Simulation summary

compound, symmetry, method, result
Pd5Ga7, #166, DFT (r2SCAN), average volume per atom 15.9 Å3/atom
RaRh2Ge2, I4/mmm, DFT (r2SCAN), net magnetization 0.00 μB per atom
NaInO2, R-3m, DFT (r2SCAN), density 5.72 g/cm³; signed distance to the hull of all other phases (positive above) -173 meV per atom
KAuF4 (potassium tetrafluoroaurate), #140, DFT (r2SCAN), ΔHf -1.97 eV/atom
LiPbBr3, #63, DFT (r2SCAN), average volume per atom 26.7 Å3/atom
Rb5TeCl3, #129, hybrid DFT (HSE06), calculated lowest direct bandgap 3.01 eV
CsMgCl3, R-3m, r2SCAN+rVV10, ΔHf -2.35 eV/atom
BaAuP, #63, r2SCAN+rVV10, net magnetization 0.00 μB per atom